Calculated properties

Within HSE06, orthorhombic NiCaO2 (Pmmn) (at 2 gigapascals) is found to have a net magnetic moment of 0.50 μB/atom. Within SevenNet-0 (machine-learned potential), monoclinic SnMg3Si2O8 (C2/m) (+1% (100) biaxial strain) is found to have an energy relative to the unstrained cell of 1.314 meV/atom and a mean in-plane stress, positive in tension of 1.679 GPa. Within HSE06, hexagonal La2RbCsO4 (P-6m2) (-2% strain applied along the [1-100] axis) is found to have an onset of strong absorption (10 per μm) of 5.578 eV, a reflectance at 589 nm of 9.415 %, a refractive index at 589 nm of 1.885, an extinction coefficient at 589 nm of 0.000, a refractive index at 193 nm of 2.272 and an extinction coefficient at 193 nm of 0.334. Within LDA, BaSrCdP2 (Cmc21) is found to have a mean electron effective mass of 0.32 m_e. Re2Ir3Zn (P4/mmm) was studied in HLE17, where its reflectance at 589 nm equals 67.97 %, its refractive index at 589 nm equals 4.041, its extinction coefficient at 589 nm equals 5.005, its refractive index at 193 nm equals 1.106 and its extinction coefficient at 193 nm equals 2.383. Within PBEsol, Fe2Mg2OTe3 (P-4m2) (spins up-up-down-down) is found to have a net magnetic moment of 0.00 μB/atom. trigonal Y3PSb2 (P-3m1) (+0.75% (0001) biaxial strain) was studied in HSE06, where its density of states within about 0.2 eV of the Fermi level equals 0.104 states/eV per atom, its energy relative to the unstrained cell equals 1.041 meV/atom and its mean in-plane stress, positive in tension equals 0.836 GPa. cubic RhGe2 (Fm-3m) was studied in PBEsol, where its bulk modulus equals 142 GPa. orthorhombic MnFe (Pmma) was studied in PBEsol, where its volume equals 10.0 Å³/atom. Within r2SCAN, tetragonal Pd6RuZn (P4/mmm) (remark: doubtful: the run may have ended in a false, metastable or unconverged electronic or spin state) is found to have a density of states within about 0.2 eV of the Fermi level of 1.176 states/eV per atom and a largest spin moment on one atom of 0.000 μB. Within r2SCAN, rhombohedral SbGaO3 (R3m) is found to have a calculated smallest direct gap of 3.945 eV. Within SCC-DFTB (tight binding), orthorhombic Ag5Si (Amm2) (+1% strain applied along the [100] axis) is found to have a volume of 19.0 Å³/atom.